Compound  Functional  Remark  Result
surface reaction Rh(CH2CHCHCH2)(ads) + O(ads) → Rh(ads) + CH2CHCHCH2O(ads) on Rh(211)  harmonic transition-state theory on RPBE//rev-vdW-DF2  the saddle is only one stage's, and another may be higher; DFT didn't follow the whole path  log10 of the forward rate constant in s⁻¹ (200 °C, per site at unit coverages) -9.5; log10 of the forward rate constant in s⁻¹ (300 °C, per site at unit coverages) -5.6; log10 of the forward rate constant in s⁻¹ (400 °C, per site at unit coverages) -2.9; log10 of the backward rate constant in s⁻¹ (300 °C, per site at unit coverages) 2.8
the reaction AlBr2* → AlBr* + Br* on Mo(111)  harmonic transition-state theory on RPBE//rev-vdW-DF2  -  log10 of the forward rate constant in s⁻¹ (200 °C) 11.7; log10 of the forward rate constant in s⁻¹ (300 °C) 11.8; log10 of the forward rate constant in s⁻¹ (400 °C) 11.9; log10 of the backward rate constant in s⁻¹ (300 °C, per site at unit coverages) 8.1
dissociation step *Al(CH3)3I → *Al(CH3)2I + *CH3 on the (111) facet of Cu  harmonic transition-state theory on optB88-vdW//rev-vdW-DF2  the same calculation in rev-vdW-DF2 missed its lab check on barriers; an adsorbate has partly split  log10 of the forward rate constant in s⁻¹ (200 °C) 3.3; log10 of the forward rate constant in s⁻¹ (300 °C) 4.8; log10 of the forward rate constant in s⁻¹ (400 °C) 5.8
decomposition of surface-bound SiF to F* and Si* on Si-terminated TaSi2 (10-12)  harmonic transition-state theory on r²SCAN+rVV10//rev-vdW-DF2  the same calculation in rev-vdW-DF2 missed its lab check on barriers; the surface itself rearranges; the barrier may be too low, as DFT didn't follow the whole path; a much lower path may exist  log10 of the forward rate constant in s⁻¹ (200 °C) -2.4; log10 of the forward rate constant in s⁻¹ (300 °C) 0.3; log10 of the forward rate constant in s⁻¹ (400 °C) 2.2; log10 of the backward rate constant in s⁻¹ (300 °C, per site at unit coverages) 3.0
decomposition of Nb(N(CH3)2)4* to Nb(N(CH3)2)3* and N(CH3)2* on the silicon-terminated (10-12) surface of NbSi2  harmonic transition-state theory on optB88-vdW//rev-vdW-DF2  the same calculation in rev-vdW-DF2 missed its lab check on barriers  log10 of the forward rate constant in s⁻¹ (200 °C) 9.5; log10 of the forward rate constant in s⁻¹ (300 °C) 10.1; log10 of the forward rate constant in s⁻¹ (400 °C) 10.5; log10 of the backward rate constant in s⁻¹ (300 °C, per site at unit coverages) -7.3
the reaction Ta((CH3)3CN)(N(CH3)2)2* → Ta((CH3)3CN)(N(CH3)2)* + N(CH3)2* on Al-terminated Al3Ta(110)  harmonic transition-state theory on rev-vdW-DF2  this method missed its lab check on barriers  log10 of the forward rate constant in s⁻¹ (200 °C) 6.2; log10 of the forward rate constant in s⁻¹ (300 °C) 7.5; log10 of the forward rate constant in s⁻¹ (400 °C) 8.3; log10 of the backward rate constant in s⁻¹ (300 °C, per site at unit coverages) 3.8
reaction Si2H6* → 2 SiH3* on Si/Ti-terminated C54-TiSi2(131) (axes a < b < c)  harmonic transition-state theory on RPBE//rev-vdW-DF2  -  log10 of the forward rate constant in s⁻¹ (200 °C) 4.8; log10 of the forward rate constant in s⁻¹ (300 °C) 6.1; log10 of the forward rate constant in s⁻¹ (400 °C) 7.0; log10 of the backward rate constant in s⁻¹ (300 °C, per site at unit coverages) -3.9; log10 of the reaction probability per collision from the gas (300 °C) -5.0
bond-breaking step that turns adsorbed BBB into adsorbed B2 plus boron adatom on Al/Sc-terminated Al3Sc(111)  harmonic transition-state theory on RPBE//rev-vdW-DF2  the surface itself rearranges  log10 of the forward rate constant in s⁻¹ (200 °C) 3.7; log10 of the forward rate constant in s⁻¹ (300 °C) 5.4; log10 of the forward rate constant in s⁻¹ (400 °C) 6.5